DFT results

Crystal, Symmetry, System, Functional, Remark, Result, experimental value
BaB2C8, "P2_1/c, no. 14", -, HSE06, -, calculated lowest direct bandgap 0.79 eV; calculated density 2.88 g/cm³; E_compound − E_competing phases 3 meV atom⁻¹, -
GaAlO3, "R-3, no. 148", temperature: 300, "Boltzmann equation in PET-MAD, on a structure that the potential relaxed and DFT didn't", -, "mean LTC at 300 K (phonon Boltzmann equation, machine-learned force field) 15.00 W/(m K); phonon thermal conductivity in the direction of highest conductivity at 300 K from Boltzmann transport calculations with an ML potential 16.64 W/(m K); κ_L along the lowest-κ direction at 300 K (MLIP, BTE) 14.18 W/(m K); ratio of κ_L along the most conductive direction to that along the least conductive at 300 K (Boltzmann transport, ML interatomic potential) 1.17; average isotopically pure lattice thermal conductivity at 300 K (BTE, machine-learning potential) 15.11 W/(m K); MLIP-predicted mean relative line width of the phonon modes at 300 K from the Peierls-Boltzmann equation 1.34 %", -
tetragonal AgI, P4/nmm, -, r2SCAN+D4, -, heat of formation -0.28 eV atom⁻¹, AgI (phase not stated): formation enthalpy = -62.38 kJ/mol (298 K)
Li2CN2, I4/mmm, -, r2SCAN, -, static ε_r 5.0, -
Ba3AlSb3, "Cmce, no. 64", -, r2SCAN+rVV10, -, magnetic moment per atom 0.00 Bohr magnetons per atom, -
Mg3VS4, "P4/mmm, no. 123", -, r2SCAN+rVV10, -, calculated density 3.06 g/cm³; E_compound − E_competing phases 38 meV atom⁻¹; crystal binding energy relative to isolated atoms 4.41 eV atom⁻¹, -
Be6As2Se3, "I-4m2, no. 119", -, r2SCAN+rVV10, -, atomic volume 15.9 Å³ per atom, -
NaAgIn2Se4, "R-3m, no. 166", "temperature: 600, bands: hse06, carriers: holes, doping: 19", "AMSET without the carriers' screening of phonons (r2SCAN's bands fitted to HSE06's, with spin-orbit coupling)", -, "ratio of POP to total scattering rate for holes in the pristine crystal at T = 600 K 84 %; Fröhlich scattering rate for holes in the pristine material at 600 K 281.1 per ps; p-type Seebeck coefficient S (10¹⁹ cm⁻³, 600 K, AMSET) 487 μV/K", -
Ag5Mn4Ga5CrTe15, "Cm, no. 8", -, r2SCAN, -, modulus of rigidity 14 GPa; tensile modulus 37 GPa, -
BaPbHf2Ge3O12, P212121, temperature: 300, Boltzmann equation in r2SCAN, -, "r2SCAN average phonon linewidth-to-frequency ratio at 300 K 5.5 %; relative coherence contribution to the lattice thermal conductivity at 300 K (BTE, r2SCAN) 68.44 %", -
BaSn2Bi2, "R-3m, no. 166", -, r2SCAN, -, heat of formation -0.40 eV atom⁻¹, -
MgHgAuAlO4, "P2/m, no. 10", -, "r2SCAN with independent particles and HSE06's gap, where absorption reaches 1 per μm", "by direct transitions alone, 0.22 eV above the indirect gap", photon energy at α = 1 × 10⁴ cm⁻¹ 1.94 eV, -